Simulation summary

Q: What does LAK + Landauer transport give for the bcc W(110) / 12.3 H atoms per nm² / bcc W(110) junction (listed from the bottom up, close-packed rows parallel) (remark: the same calculation in r2SCAN missed its lab check on sharp joins of pure metals; an idealized interface; a lower structure may exist)?
A: The Sharvin-corrected specific resistance is 0.487 fΩ m², the mean electron reflectance is 25.3 % and the ballistic Landauer conductance per unit area is 0.5200 ×10¹⁵ S/m².

Q: What does LAK + Landauer transport give for the (31-41) twin boundary of HCP Zr (remark: the same calculation in r2SCAN missed its lab check; a lower structure may exist; may depend on the cell's size)?
A: The Sharvin-corrected specific resistance is 3.17 fΩ m², the mean electron reflectance is 60.0 % and the ballistic Landauer conductance per unit area is 0.1889 ×10¹⁵ S/m².